Simulation summary

| Formula | Symmetry | Theory | Cell volume per atom [Å³ per atom] |
|---|---|---|---|
| TlScSnS3 | Cmcm | r2SCAN+rVV10 | 26.6 |
| Ca1 Ge2 Pt3 | C2/m | r2SCAN meta-GGA | 17.8 |
| Ca3 Ga2 Si3 | Cmcm | r2SCAN meta-GGA | 22.1 |
| Fe2 Ta2 Y1 | I4/mmm | r2SCAN meta-GGA | 17.9 |
| Cl4 Li2 Pt1 | P4/mmm | r2SCAN meta-GGA | 21.7 |
| Al3 Mg1 Ni1 | Pnma | r2SCAN meta-GGA | 16.2 |
| Ge4 U5 | P6$_{3}$/mcm | r2SCAN meta-GGA | 23.1 |
| Pd8 Ta2 V1 | C2/m | r2SCAN meta-GGA | 15.3 |
| Cs3 F8 Pa1 | I4/mmm | r2SCAN meta-GGA | 22.3 |
| F3 H1 K4 | Pm$\bar{3}$m | r2SCAN meta-GGA | 19.4 |
| La1 Ru2 Si4 Y1 | Pm | r2SCAN meta-GGA | 18.4 |
| As2 Ba1 Mo1 O8 | P$\bar{3}$ | r2SCAN+U | 14.6 |